{"formula": "Hf4SnS9Se", "sg": "P3m1", "xc": "SevenNet-l3i5+D3(BJ) (machine-learned potential)", "remark": "without LO-TO splitting", "highest Γ-point phonon frequency [cm-1]": 349}
{"formula": "BiSb2Te4", "sg": "R-3m", "xc": "rVV10", "remark": "without LO-TO splitting", "highest Γ-point phonon frequency [cm-1]": 127}